DFT results

wurtzite Al0.67Sc0.33N with Mg on 2.08% of the cation sites and O on 2.08% of the anion sites, zero stress, single Al31Sc16MgN47O SQS, lowest-energy unconstrained switching path found, 48 f.u. reversed by r²SCAN+rVV10 (remark: not checked against measurements) => ferroelectric switching barrier 66.7 meV per formula unit
polar orthorhombic HfO2 (space group 29) with cation-site Y at 6.25% and compensating O vacancies on 1.56% of the O sublattice, cell relaxed to zero stress, single Hf30Y2O63 SQS, all units switched together via the tetragonal structure by LDA (remark: not checked against measurements; the tetragonal structure is distorted) => ferroelectric switching barrier 60.2 meV per formula unit, reaction energy of polarization switching, E_final − E_initial, without dopant rearrangement 16.2 meV per formula unit
wz-AlN:Mg,V with 16.7% Mg and 8.33% V as percentages of all cation sites, unstressed, one Al36Mg8V4N48 SQS, uniform polarity inversion across the flat-layer hexagonal state by r²SCAN+rVV10 (remark: not checked against measurements) => ferroelectric switching barrier 146.9 meV per formula unit, reaction energy of polarization switching, E_final − E_initial, without dopant rearrangement 6.9 meV per formula unit, ferroelectric polarization Ps along c, half of the total reversal 2P_s 131.2 μC/cm²
polar orthorhombic Hf0.5Zr0.5O2 (space group 29) with cation-site Gd at 6.25% and compensating O vacancies on 1.56% of the O sublattice, (001) film, -2% biaxial strain, Hf15Zr15Gd2O63 SQS cell, homogeneous polarization switching with polar and spacer layers interchanged by r2SCAN (remark: not checked against measurements) => ferroelectric switching barrier 53.4 meV per formula unit, reaction energy of polarization switching, E_final − E_initial, without dopant rearrangement 25.3 meV per formula unit, ferroelectric polarization Ps along c, half of the total reversal 2P_s 53.0 μC/cm²
w-ZnO, stress-free, uniform polarization reversal through the layered hexagonal structure by HSE06 on r²SCAN+rVV10 geometries (remark: not checked against measurements) => ferroelectric switching barrier 131.2 meV per formula unit
Pca2₁ HfO2 with 12.5% Sn on the cation sites, zero stress, single Hf28Sn4O64 SQS, homogeneous polarization switching via Pbcm, O ions crossing the cation planes by PBEsol (remark: not checked against measurements) => ferroelectric switching barrier 166.4 meV per formula unit, reaction energy of polarization switching, E_final − E_initial, without dopant rearrangement 0.2 meV per formula unit, ferroelectric polarization Ps along c, half of the total reversal 2P_s 71.0 μC/cm²
boron-doped wurtzite AlN (25% of cation sites) with dopants only in alternate basal planes, lowest unconstrained ferroelectric switching pathway identified for 48 f.u., Al36B12N48 supercell, zero external stress by HSE06 on r²SCAN+rVV10 geometries (remark: not checked against measurements) => ferroelectric switching barrier 69.0 meV per formula unit
wurtzite GaN with Ca on 4.17% of the cation sites and Ti on 4.17% of the cation sites, stress-free, one quasi-random Ga44Ca2Ti2N48 cell, lowest unconstrained path found for polarization reversal in 48 formula units by PBEsol (remark: not checked against measurements) => ferroelectric switching barrier 100.7 meV per formula unit
w-AlN:La with La at 16.7% of cation sites, (0001) layer under equibiaxial strain of +2%, one Al40La8N48 special quasi-random cell, domain-wall-free polarity inversion through the h-BN-like layered structure by r2SCAN (remark: not checked against measurements) => ferroelectric switching barrier 348.2 meV per formula unit, reaction energy of polarization switching, E_final − E_initial, without dopant rearrangement 9.5 meV per formula unit, ferroelectric polarization Ps along c, half of the total reversal 2P_s 113.7 μC/cm²
FE o-phase HfO2 (Pca2_1) containing clusters of adjacent substitutional Al atoms (12.5% of cations) and compensating O vacancies (3.12% of O sites), Pbcm-mediated uniform switching, O displaced through the metal planes, Hf28Al4O62 supercell, no external stress by LDA (remark: not checked against measurements) => ferroelectric switching barrier 146.8 meV per formula unit, reaction energy of polarization switching, E_final − E_initial, without dopant rearrangement 48.8 meV per formula unit, ferroelectric polarization Ps along c, half of the total reversal 2P_s 80.7 μC/cm²
polar orthorhombic Hf0.5Zr0.5O2 (space group 29) with cation-site Er at 6.25% and compensating O vacancies on 1.56% of the O sublattice, zero stress, single Hf15Zr15Er2O63 SQS, homogeneous polarization switching via Pbcm, O ions crossing the cation planes by r²SCAN+rVV10 (remark: not checked against measurements) => ferroelectric switching barrier 147.4 meV per formula unit, reaction energy of polarization switching, E_final − E_initial, without dopant rearrangement 3.4 meV per formula unit, ferroelectric polarization Ps along c, half of the total reversal 2P_s 66.5 μC/cm²
wurtzite Al0.75Sc0.25N with O on 6.25% of the anion sites and compensating vacancies on 2.08% of the cation sites, stress-free, one quasi-random Al35Sc12N45O3 cell, uniform polarization reversal through the layered hexagonal structure by r2SCAN (remark: not checked against measurements) => ferroelectric switching barrier 134.2 meV per formula unit, reaction energy of polarization switching, E_final − E_initial, without dopant rearrangement 10.7 meV per formula unit
polar orthorhombic Hf0.5Zr0.5O2 (space group 29) with cation-site Y at 6.25% and compensating O vacancies on 1.56% of the O sublattice, (001) epitaxial film, +3% biaxial strain, alloy modeled by one Hf15Zr15Y2O63 SQS, polarization reversal of 32 formula units along the lowest path found without constraints by PBEsol (remark: not checked against measurements; the path passes a structure below both polar states; its saddle is one of uniform reversal) => ferroelectric switching barrier 14.6 meV per formula unit
wurtzite AlN with Sc on 29.2% of the cation sites, stress-free, one quasi-random Al34Sc14N48 cell, lowest unconstrained path found for polarization reversal in 48 formula units by LDA (remark: not checked against measurements) => ferroelectric switching barrier 66.9 meV per formula unit
polar orthorhombic (Pca21) ZrO2 with Mg on 9.38% of the cation sites and compensating vacancies on 4.69% of the O sites, stress-free, one quasi-random Zr29Mg3O61 cell, lowest unconstrained path found for polarization reversal in 32 formula units by r2SCAN (remark: not checked against measurements; a more distorted form of the stress-free polar phase is lower; its saddle is one of uniform reversal) => ferroelectric switching barrier 14.5 meV per formula unit
Pca2₁ Hf0.5Zr0.5O2 with 12.5% Sn on the cation sites, zero stress, single Hf14Zr14Sn4O64 SQS, homogeneous polarization switching via Pbcm, O ions crossing the cation planes by HSE06 on r²SCAN+rVV10 geometries (remark: not checked against measurements) => ferroelectric switching barrier 179.8 meV per formula unit